{"formula": "KBiW2O8", "sg": "C2/c", "xc": "r2SCAN", "Fröhlich α (electrons)": 4.18, "polaron binding energy E_pol (electron) [meV]": 232, "dimensionless Fröhlich hole–phonon coupling constant": 3.24, "polaron binding energy for holes [meV]": 176, "polaronic hole mass [m0]": 2.3, "average LO phonon energy [meV]": 52}
{"formula": "SnSb4O12", "sg": "I4/mmm", "xc": "r2SCAN", "Fröhlich α (electrons)": 1.31, "polaron binding energy E_pol (electron) [meV]": 89, "electron polaron effective mass [m0]": 0.41, "dimensionless Fröhlich hole–phonon coupling constant": 4.92, "polaron binding energy for holes [meV]": 352, "average LO phonon energy [meV]": 67}